Crystal; Case; Functional; Remark; Result
the reaction BH3* → BH2* + H* on Rh(211) precovered with 10.3 B per nm²; 1.07 nm² cell; rev-vdW-DF2; -; "B-H distance in the transition state (breaking bond) 1.61 Å; magnitude of the transition state's imaginary frequency (rigid slab) 394 cm-1; net Bader charge on the adsorbate in the transition state -0.12 e; zero-point correction to the forward barrier -0.06 eV"
the reaction BH3* → BH2* + H* on Ir(211) precovered with 14.6 F per nm²; 1.09 nm² cell; rev-vdW-DF2; "the layer has a lower arrangement that the search missed; the barrier may be far too high, as the path may not begin at the reactant's lowest pose; the saddle has no imaginary mode on a rigid slab; the layer rearranges into a higher form than its reference, and a lower one may exist; the saddle is mainly another motion than the bond's breaking"; "B-H distance in the transition state (breaking bond) 1.39 Å; net Bader charge on the adsorbate in the transition state 0.39 e; zero-point correction to the forward barrier -0.02 eV"